Calculated properties

[r2SCAN] diamond-cubic Ge (Fd-3m), Bi on Ge's site next to S on Ge's site, at the measured lattice, charge +1, C3v symmetry: mean bond length d_S–Ge from the defect S to its 3 nearest Ge atoms (64-atom host supercell, 1×1×1 k-mesh) = 2.402 Å, total spin moment m_spin = 0 Bohr magnetons